{"compound": "rhombohedral MgSnO3", "space_group": "R-3, rhombohedral", "system": "R-3 order with 62% unlike pairs", "method": "r2SCAN meta-GGA", "remark": "doubtful: it includes the strain energy of another functional's geometry", "total energy with respect to the R-3 configuration with 25% unlike-atom pairs [meV/atom]": 113.3}